Computed values

Formula; Symmetry; Method; Remark; Net moment [μB per atom]
Fe₃Li₈N₆; Cc, No. 9; r2SCAN meta-GGA; -; 0.06
LuMg2TaN4; C2/c; r2SCAN meta-GGA; -; 0.00
Cu₂KS₂Tl; P4/nmm, No. 129; r2SCAN meta-GGA; -; 0.00
F₆Fe₂Pb; Fddd, No. 70; r2SCAN+U; the magnetic order is undecided; 0.89
Co₃Sc₂Si₅; C2/c, No. 15; r2SCAN meta-GGA; the magnetic order is undecided; 0.00
NaGeP; P63mc; r2SCAN meta-GGA; -; 0.00
BeCO₃; Ama2, No. 40; PBE0; -; 0.00
SmMoO4; C2/c; r2SCAN+U; 4f moments left out; 0.00